Calculated properties

DFT (r2SCAN) gives the (100) orthorhombic Ti5Si2Sb2 surface [Cmce] an electron work function of 4.75 eV. DFT (r2SCAN) gives the (0001) hexagonal Hf3Nb2Si3 surface [P6_3/mcm] an electron work function of 3.51 eV.